Calculated properties

- V3CuO8 (C2/m, no. 12): DFT-LDA near-Fermi-level density of states (DOS, window half-width ≈ 0.4 eV) 0.569 states/eV per atom, maximum site-projected spin moment 0.000 μB
- Au5Mn (Pmmn, no. 59), AFM stacking of FM (010) layers: r2SCAN-L near-Fermi-level density of states (DOS, window half-width ≈ 0.4 eV) 0.344 states/eV per atom, maximum site-projected spin moment 4.180 μB